Computed values

- Cu2TiP2 (space group P-3m1): GGA-PBEsol bulk modulus B 146 GPa
- rhombohedral LaPdAl4Ge2 (space group R-3m, No. 166): SevenNet-l3i5 (machine-learned potential) bulk modulus B 89 GPa
- tetragonal ScNbMoGa (space group P4mm, No. 99): GGA-PBEsol bulk modulus B 133 GPa
- rhombohedral ZrTi2VN4 (space group R3m, No. 160): PET-OMAD-S (machine-learned potential) bulk modulus B 269 GPa
- monoclinic Zn3PI3 (space group Pm, No. 6): PET-MAD-S 1.6+D3(BJ) (machine-learned potential) bulk modulus B 31 GPa
- Zr2CO (space group R3m): GGA-PBEsol bulk modulus B 211 GPa
- hexagonal Nb3W3Ge2Si (space group P-62m, No. 189): MACE-MPA-0 (machine-learned potential) bulk modulus B 230 GPa
- hexagonal Ti2NbCu6 (space group P6/mmm, No. 191): GGA-PBEsol bulk modulus B 166 GPa